First-principles data

When a neutral Ag monovacancy (V_{Ag}) in Sc6CoAg2 in #38 (27-atom cell, μi = μi(pure element)) is calculated with PBEsol, the defect formation energy is 1.38 eV.
We ran PBEsol on a neutral native Si interstitial (Si_{i}) in Ca2Al3Si4 in #4 (36-atom cell, μi = μi(pure element)) and found that its defect formation energy is 2.02 eV.
When a neutral Nb monovacancy (v_{Nb}) in VTa4NbC6 in #156 (48-atom cell, μi = μi(pure element)) is calculated with LDA (remark: doubtful: it includes the strain energy of another functional's geometry), the defect formation energy is 5.02 eV.
When a neutral Ag monovacancy (V_{Ag}) in CsAgSiAs2 in #12 (30-atom cell, μi = μi(pure element)) is calculated with HSE06 (remark: doubtful: it includes the strain energy of another functional's geometry), the defect formation energy is 1.11 eV.
When the neutral B interstitial (B_{i}) in MgAgSn in #139 (30-atom cell, μi = μi(pure element)) is calculated with SevenNet-0 (machine-learned potential), the defect formation energy is 1.46 eV.
When a neutral Si vacancy in CaPd2GeSi in P4/nmm (40-atom cell, from the pure elements) is calculated with r2SCAN+SOC, the defect formation energy is 1.77 eV.
We ran BEEF-vdW on a neutral P vacancy (site 1 of 2) in Y8P3S4 in C2/m (30-atom cell, from the pure elements) (remark: doubtful: it includes the strain energy of another functional's geometry) and found that its defect formation energy is 3.86 eV.
We ran LDA on a neutral O interstitial in Hf4GePN2 in P-6m2 (32-atom cell, from the pure elements) (remark: doubtful: it includes the strain energy of another functional's geometry) and found that its defect formation energy is -3.02 eV.
When a neutral Se monovacancy (V_{Se}) (site 1 of 5) in Zn6Se5Te in #8 (36-atom cell, μi = μi(pure element)) is calculated with HSE06 (remark: doubtful: it includes the strain energy of another functional's geometry), the defect formation energy is 3.67 eV.
We ran MS-PBEl on a neutral C monovacancy (V_{C}) (site 2 of 3) in Nb6C3N in #146 (40-atom cell, μi = μi(pure element)) (remark: doubtful: it includes the strain energy of another functional's geometry) and found that its defect formation energy is 1.39 eV.
When a neutral Sc-on-Sn antisite (Sc_{Sn}) in Sc10Sn3Sb3 in #189 (32-atom cell, μi = μi(pure element)) is calculated with r²SCAN, the defect formation energy is 3.17 eV.
When a neutral Ti-on-Al antisite (Ti_{Al}) in Ti2AlO in #194 (32-atom cell, μi = μi(pure element)) is calculated with PBEsol, the defect formation energy is 0.35 eV.
When a neutral C monovacancy (V_{C}) in MgB2C2 in #58 (60-atom cell, μi = μi(pure element)) is calculated with HSE06 (remark: doubtful: it includes the strain energy of another functional's geometry), the defect formation energy is 4.90 eV.
We ran r²SCAN on a neutral Ti-on-Rh antisite (Ti_{Rh}) in Ti4Rh3 in #148 (Rh-rich case, periodic cell with 28 atoms) and found that its defect formation energy is 2.54 eV.
We ran LDA on a neutral In monovacancy (V_{In}) (site 3 of 4) in ordered In0.5Ga0.375Al0.125As in #6 (32-atom cell, μi = μi(pure element)) (remark: doubtful: it includes the strain energy of another functional's geometry) and found that its defect formation energy is 3.60 eV.
When a neutral Cu monovacancy (V_{Cu}) in Sr3Cu2Fe2As4 in #164 (33-atom cell, μi = μi(pure element)) is calculated with PBEsol, the defect formation energy is 0.54 eV.
When a neutral S monovacancy (V_{S}) (site 2 of 4) in Mg3Zn3S4Se2 in #8 (36-atom cell, μi = μi(pure element)) is calculated with r²SCAN, the defect formation energy is 4.52 eV.
When a neutral Mg monovacancy (V_{Mg}) in MgPt5Ga in #123 (28-atom cell, μi = μi(pure element)) is calculated with HSE06 (remark: doubtful: it includes the strain energy of another functional's geometry), the defect formation energy is 3.85 eV.
We ran PET-OMat-S (machine-learned potential) on a neutral Cd monovacancy (V_{Cd}) (site 1 of 2) in MgCd2Zn3S6 in #156 (48-atom cell, μi = μi(pure element)) and found that its defect formation energy is 3.19 eV.
When a neutral In monovacancy (V_{In}) in Sr5InGe2 in #69 (32-atom cell, μi = μi(pure element)) is calculated with r2SCAN+D3(BJ)-ATM, the defect formation energy is 1.40 eV.
When a neutral Si monovacancy (V_{Si}) (site 2 of 6) in Si5C in #115 (C-rich case, periodic cell with 48 atoms) is calculated with HSE06 (remark: doubtful: it includes the strain energy of another functional's geometry), the defect formation energy is 3.03 eV.
When a neutral native Al interstitial (Al_{i}) in ordered In0.5Ga0.25Al0.25P in #156 (32-atom cell, μi = μi(pure element)) is calculated with PET-OMAD-S (machine-learned potential), the defect formation energy is 1.63 eV.
We ran PBEsol on the neutral H interstitial (H_{i}) in ordered Ge0.375Si0.625 in #115 (Ge-rich case, periodic cell with 32 atoms) and found that its defect formation energy is 1.34 eV.
We ran r²SCAN on a neutral Ti-on-In antisite (Ti_{In}) in Ti2Ir2In in #127 (30-atom cell, μi = μi(pure element)) and found that its defect formation energy is -0.08 eV.